Calculated properties

[r2SCAN+U] Sn2MnBa3O9 (space group P-3m1): largest local spin moment inside an integration sphere = 2.69 μ_B
[DFT-r2SCAN] Au2Pd9Sc (space group P4/mmm) (remark: metallic, and in good metals electrons carry most of the heat): bulk/shear modulus ratio = 3.42, compressional wave velocity = 4.38 km/s, speed of sound (transverse waves) = 2.01 km/s, average speed of sound = 2.26 km/s, characteristic Debye temperature Θ = 270 K, amorphous limit of the lattice thermal conductivity = 0.75 W/(m·K)
[DFT-r2SCAN] In2Hf2C (space group R-3m): E_f = -0.62 eV/atom
[DFT-r2SCAN] Fe2Mn5Cr (space group I4/mmm): plasma frequency = 2.71 eV, √⟨v_F²⟩ = 3.21 ×10⁵ m/s, ρλ = 26.5 ×10⁻¹⁶ Ω m², smallest principal plasma frequency = 2.62 eV, ω_p,max = 2.75 eV, resistivity × MFP along the best axis = 26.4 ×10⁻¹⁶ Ω m²
[DFT-r2SCAN] In3TlF10 (space group Pmma): 11 component of the elastic stiffness tensor in Voigt notation = 112 GPa, 12 component of the elastic stiffness tensor in Voigt notation = 3.9 GPa, 13 component of the elastic stiffness tensor in Voigt notation = 0.1 GPa, 22 component of the elastic stiffness tensor in Voigt notation = 182 GPa, 23 component of the elastic stiffness tensor in Voigt notation = 51.2 GPa, 33 component of the elastic stiffness tensor in Voigt notation = 77.1 GPa
[r2SCAN+rVV10 shifted to the HSE06 gap] AcSr3Sb2N (space group Immm): calculated excess of the optical onset over the energy gap = 0.64 eV, absorption threshold for vertical transitions at α = 10 μm⁻¹ = 2.30 eV, α_dir(589 nm) = 7.2 per μm, ideal PCE at 0.5 μm absorber thickness (direct transitions only) = 16.1 %
[DFT-r2SCAN] Al6Ag6Sc (space group Immm): EFG tensor eigenvalue V_zz for Sc = -0.90 ×10²¹ V/m², η_Q(Sc) = 0.39, Sc quadrupolar coupling constant C_Q (absolute value) = 4.77 MHz, highest Sc NQR frequency = 1.01 MHz
[r2SCAN+rVV10] C15H19NO3 (space group P21): energy above the convex hull = 164 meV per atom, cohesive energy E_c = 4.78 eV/atom, ρ = 1.38 g/cm³